Simulation summary

| formula | space group | functional | remark | hole effective mass m$_{h}$* harmonically averaged over directions [m_0] |
|---|---|---|---|---|
| MgSnPBi | I2$_{1}$2$_{1}$2$_{1}$ | DFT (r2SCAN) | doubtful: the gap is so narrow that the bands may be inverted | 0.085 |
| potassium tungstate | Fd$\bar{3}$m | LMBJ | doubtful | 4.913 |
| YNbO4 | Cmmm | DFT (LDA) | - | 2.156 |
| ordered MgSb$_{1.5}$As$_{0.5}$ | C2 | DFT (r2SCAN) | doubtful | 0.329 |